Calculated properties

1. cubic MgTiAuPt (F$\bar{4}$3m, cubic): AM05 (remark: doubtful: it includes the strain energy of another functional's geometry) energy of formation -0.62 eV per atom
2. hexagonal GaBNAs (P$\bar{6}$m2, hexagonal): r2SCAN+D3(BJ) mean electron mass 0.10 electron masses
3. trigonal GaAlTeS (P3m1, trigonal): rev-vdW-DF2 elastic constant C33 27.52 GPa, elastic constant C44 7.71 GPa, Poisson's ratio (Hill average) 0.261
4. rhombohedral BaCuNiGa (R3m, rhombohedral), on the lattice of BaIrNiGa: r2SCAN mean distance to the nearest neighbour 2.617 Å, mean distance from the Cu site to its 6 nearest neighbours 2.482 Å
5. tetragonal LaIrAl$_6$ (P4/mmm, tetragonal): HSE06 density of states within about 0.2 eV of the Fermi level 0.324 states/eV per atom
6. Ga2PAs (Pmc21): PBEsol (remark: without LO-TO splitting) top optical phonon 362 cm⁻¹
7. cubic platinum digermanide (Fm$\bar{3}$m, cubic): HSE06 elastic constant C44 13.91 GPa, Poisson's ratio (Hill average) 0.443, longitudinal speed of sound in a polycrystal 3.829 km/s, transverse speed of sound in a polycrystal 1.230 km/s, elastic Debye temperature 159.0 K
8. hexagonal LaCuTe (P$\bar{6}$m2, hexagonal): PET-OMat-S (machine-learned potential) volume 24.6 Å³ per atom
9. cubic TaAlW$_2$ (Fm$\bar{3}$m, cubic): r2SCAN density 14.86 g/cm³, mean distance to the nearest neighbour 2.754 Å, lattice constant a 6.360 Å, mean distance from the Al site to its 8 nearest neighbours 2.754 Å
10. LuZnAsO (P4/nmm): PBEsol energy of formation -1.78 eV per atom
11. rhombohedral Pd$_3$Se$_2$ (R32, rhombohedral), at 7.5 GPa: PBEsol (remark: without LO-TO splitting) top optical phonon 254 cm⁻¹
12. rhombohedral CsTl$_2$InCl$_6$ (R3, rhombohedral): PBEsol (remark: without LO-TO splitting) top optical phonon 257 cm⁻¹
13. PbSnSeTe (C2/m): r2SCAN lattice constant a 14.78 Å, lattice constant b 4.435 Å, lattice constant c 7.644 Å, density 7.163 g/cm³, mean distance to the nearest neighbour 3.087 Å, β of the conventional cell 99.70 °
14. rhombohedral CdHgSeTe (R3m, rhombohedral), +2% biaxial strain in the (0001) plane: SevenNet-l3i5+D3(BJ) (machine-learned potential) (remark: without LO-TO splitting) top optical phonon 162 cm⁻¹
15. monoclinic Mg$_3$ZnSi$_2$O$_8$ (Cm, monoclinic), +3% uniaxial strain along [001], other dimensions held: HSE06 (remark: without LO-TO splitting) top optical phonon 847 cm⁻¹
16. cubic LiPtAl$_2$ (Fm$\bar{3}$m, cubic): PET-OMAD-S (machine-learned potential) bulk modulus 121 GPa